Simulation summary

An O atom (bonded to 3 In; 3.62 Å from the defect) at an O vacancy (charge +2; the missing O was bonded to 2 In and 1 Zn; nearest metals Zn at 1.5 Å, In at 2.1 Å, Zn at 2.7 Å, In at 2.9 Å and Zn at 3.1 Å) in a-In-Zn-O (cation ratio In:Zn = 2:1) was studied in r²SCAN (remark: not checked against measurements; a learned potential made the glass; without the cell's charged background, about 0.2 eV higher per unit of positive charge; with the core hole its sign may differ), where its initial-state O 1s binding energy relative to the average for oxygen in the defect-free film equals -0.33 eV and its initial-state O 1s core-level shift (CLS) from the same atom's binding energy in the pristine structure equals -0.06 eV.
The complex formed by W at the In position and Li at the Zn position in monoclinic InGaZnO4 [P2/m] (Ga and Zn ordered in rows, charge +1, spin 1/2, on the In site with 6 O at a mean 2.19 Å, about C1 symmetry, nucleus: Zn with 4 O at 1.94 to 2.06 Å, 3.51 Å from the atom with the most spin) was studied in DD-PBE0 on HSE06 geometries (remark: sensitive to the k-mesh; the isotropic part lacks core polarization), where its isotropic hyperfine coupling constant of ⁶⁷Zn equals 4.39 MHz and its ⁶⁷Zn dipolar hyperfine coupling T (A∥ = a_iso + 2T) equals 0.29 MHz.